## IrPd3 (space group Pm-3m)
WC results
volume: 14.5 Å³/atom